Calculated properties

LaFeNiSi2 in I-4m2; DFT (PBEsol); average volume per atom 15.8 Å³ per atom
SrYRu2Si2 in P4mm; DFT (PBEsol); bulk modulus 61 GPa
MgHg3S2Se2 in R3m; DFT (PBEsol) (remark: without LO-TO splitting); maximum zone-center phonon frequency (no LO-TO splitting) 240 cm⁻¹
Mg2SeTe in P3m1; r2SCAN+D3(BJ); lowest zone-centre optic mode frequency (negative when imaginary) 49.59 cm⁻¹; mean high-frequency relative permittivity 4.670; zero-frequency electronic refractive index (directional average) 2.161; signed birefringence (n_ε − n_ω) 0.024
Cs2MgC2O6 in R-3m; hybrid DFT (HSE06); calculated direct band gap 5.535 eV
Zr2VCr in R-3m, same cell size and shape as Zr2VMo; hybrid DFT (HSE06); electronic density of states near the Fermi level (within about 0.4 eV) 0.633 states/eV per atom; electron spin polarization in an energy window around E_F -34.89 %; maximum spin magnetic moment on a single atom 3.505 μB
RbPbIrH6 in P3m1; hybrid DFT (HSE06); calculated band gap 2.83 eV
SrIrGe3 in I4mm; hybrid DFT (HSE06); calculated band gap 0.00 eV